DFT results

With r2SCAN+rVV10, we obtain for the reaction Al(py)* + 3 F* → Al vacancy + AlF3(py)(g) (py = pyridine) at a top Al atom (originally bonded to 5 F) on non-crystalline AlF3 (1.39 nm² slab cell) (remark: not checked against measurements; one site of one small amorphous model) an etch product desorption energy of 3.70 eV.